| formula | symmetry | system | method | remark | result |
|---|---|---|---|---|---|
| chalcopyrite AgAlS2 | I-42d | biaxial ε_∥ = -1.2%, (001) plane | PBEsol | - | strain energy 1.298 meV atom⁻¹; ⟨σ_∥⟩ (tension positive) -0.822 GPa |
| intermetallic IrRhZnGa | F-43m | +3% equibiaxial strain in (110), other strain components zero | MACE-MPA-0 (machine-learned potential) | - | strain energy 30.88 meV atom⁻¹; ⟨σ_∥⟩ (tension positive) 10.81 GPa |
| ordered ZnSe0.125Te0.875 | P3m1 | biaxial ε_∥ = -3%, (10-10) plane | r2SCAN | - | strain energy 15.92 meV atom⁻¹; ⟨σ_∥⟩ (tension positive) -3.128 GPa |
| FeTaO4 | I-4m2 | -3.6% biaxial strain in the (001) plane | r2SCAN+rVV10 | - | strain energy 32.16 meV atom⁻¹; ⟨σ_∥⟩ (tension positive) -11.42 GPa |
| zinc oxide ZnO | - | biaxial ε_∥ = -2.4%, (10-10) plane | PBEsol | - | strain energy 7.630 meV atom⁻¹; ⟨σ_∥⟩ (tension positive) -4.249 GPa |
| Cu2Al2SeSTe2 | C2 | +3% uniaxial strain along [010], other dimensions held | r2SCAN | - | strain energy 5.426 meV atom⁻¹; uniaxial stress σ (positive in tension) 2.416 GPa |
| tetradymite-type Sb2SeTe2 | R-3m | shear strain of +4.5% between the [1-100] and [0001] directions | PET-OMAD-S+D3(BJ) (machine-learned potential) | - | strain energy 5.711 meV atom⁻¹; shear stress τ 1.317 GPa |
| SrLi2GeS2Se2 | C2 | +2% biaxial strain in the (001) plane | rev-vdW-DF2 | - | strain energy 4.528 meV atom⁻¹; ⟨σ_∥⟩ (tension positive) 1.553 GPa |
| Hf3ZrTi2Au3Cu3 | Cmm2 | +2.4% uniaxial strain along [001], other dimensions held | CHGNet 0.3.0 (machine-learned potential) | - | strain energy 4.939 meV atom⁻¹; uniaxial stress σ (positive in tension) 3.629 GPa |
| β-GaS | P63/mmc | +2.25% [0001] uniaxial strain | r2SCAN+D4 | - | strain energy 1.232 meV atom⁻¹; uniaxial stress σ (positive in tension) 0.750 GPa |
| LiY2AuO2Te2 | P-4m2 | +2.4% uniaxial strain along [100] | r2SCAN | - | strain energy 4.067 meV atom⁻¹; uniaxial stress σ (positive in tension) 2.711 GPa |
| K2O8PbSe2 | R-3m | -2.4% equibiaxial strain in (11-20), other strain components zero | r2SCAN | - | strain energy 6.508 meV atom⁻¹; ⟨σ_∥⟩ (tension positive) -3.077 GPa |
| ordered Cd0.5Zn0.5S0.5Se0.5 | P3m1 | biaxial ε_∥ = -1.6%, (0001) plane | PBEsol | - | strain energy 4.197 meV atom⁻¹; ⟨σ_∥⟩ (tension positive) -1.815 GPa |
| tantalum phosphide TaP | I41md | ε = -2.4% along [110], all other strain components zero | r2SCAN | - | strain energy 14.29 meV atom⁻¹; uniaxial stress σ (positive in tension) -12.47 GPa |
| CdGaInSe2Te2 | C2 | +2.4% [001] uniaxial strain | r2SCAN+SOC | - | strain energy 1.614 meV atom⁻¹; uniaxial stress σ (positive in tension) 0.699 GPa |
| post-perovskite GeMgO3 | - | +2% equibiaxial strain in (010), other strain components zero | PBEsol | - | strain energy 10.43 meV atom⁻¹; ⟨σ_∥⟩ (tension positive) 8.661 GPa |
| cristobalite-type NOP | I212121 | biaxial ε_∥ = -1%, (010) plane | r2SCAN | - | strain energy 2.097 meV atom⁻¹; ⟨σ_∥⟩ (tension positive) -2.113 GPa |
| KIrS2 | R3m | +3% uniaxial strain along [0001] | LDA | - | strain energy 4.537 meV atom⁻¹; uniaxial stress σ (positive in tension) 2.515 GPa |
| NiAs-type MgTe | P63/mmc | shear strain of +1.5% between the [1-100] and [11-20] directions | r2SCAN+D3(BJ)-ATM | - | strain energy 0.458 meV atom⁻¹; shear stress τ 0.378 GPa |
| intermetallic Ag5Sn | P-62m | biaxial ε_∥ = +2%, (0001) plane | PET-OMat-S (machine-learned potential) | - | strain energy 5.183 meV atom⁻¹; ⟨σ_∥⟩ (tension positive) 2.002 GPa |
| Sc2AlF9 | P-3m1 | -2.4% biaxial strain in the (0001) plane, other dimensions held | r2SCAN+D3(BJ)-ATM | - | strain energy 13.07 meV atom⁻¹; ⟨σ_∥⟩ (tension positive) -6.282 GPa |
| ordered In0.25Al0.25Ga0.5Te0.25Se0.75 | Cm | biaxial ε_∥ = +0.8%, (100) plane | r2SCAN+D3(BJ) | - | strain energy 1.075 meV atom⁻¹; ⟨σ_∥⟩ (tension positive) 0.771 GPa |
| CSi3 | Imm2 | -4.5% equibiaxial strain in (001), other strain components zero | CHGNet 0.3.0 (machine-learned potential) | - | strain energy 46.29 meV atom⁻¹; ⟨σ_∥⟩ (tension positive) -13.27 GPa |
| NiWO4 | P2/c | +3% biaxial strain in the (100) plane | SevenNet-l3i5 (machine-learned potential) | not the ground state | strain energy 13.87 meV atom⁻¹; ⟨σ_∥⟩ (tension positive) 6.601 GPa |